Calculations on tetragonal FeIr₂Rh (#119) with PBEsol+SOC yield a density of states within about 0.2 eV of the Fermi level of 1.056 states/eV per atom, a largest spin moment on one atom of 2.646 μB and a largest orbital moment on one atom, in size of 0.099 μB.